DFT results

a calculation of effective masses (r2SCAN on HSE06's structure, without spin-orbit coupling) predicts that InTiO₃ in P-31m has an energy separation between the VBM and the opposite-spin valence band edge of 0.00 eV.
a calculation of effective masses (r2SCAN on HSE06's structure, without spin-orbit coupling) gives YTiSbO₆ in P312 an energy separation between the VBM and the opposite-spin valence band edge of 0.00 eV.
a calculation of effective masses (r2SCAN on HSE06's structure, without spin-orbit coupling) gives cubic spinel Zn₂GeO₄ an energy separation between the VBM and the opposite-spin valence band edge of 0.00 eV.
a calculation of effective masses (r2SCAN on HSE06's structure, without spin-orbit coupling) predicts that Sn2SeS in Pmc21 has an energy separation between the VBM and the opposite-spin valence band edge of 0.00 eV and an average effective mass of the heavier carrier (r2SCAN) of 0.48 m0.